Crystal; Symmetry; Case; Method; Remark; Result
(0 0 1) KGaH2 surface; Cmcm; 13.5-Å-thick slab; r2SCAN+D3(BJ)-ATM+SOC; doubtful: it includes the strain energy of another functional's geometry; surface energy 0.69 J/m²
Co2Ni3Al5; C2/m; -; WC; doubtful: it includes the strain energy of another functional's geometry; energy of formation -0.63 eV per atom